DFT results

Q: What does r2SCAN give for a neutral Cr vacancy in ZnCr2Te4 in Fd-3m (28-atom cell)?
A: The density of states within about 0.4 eV of the Fermi level is 0.314 states/eV per atom, the spin polarisation near the Fermi level is 31.50 %, the net spin moment of the cell is 18.85 μB and the largest spin moment on one atom is 3.293 μB.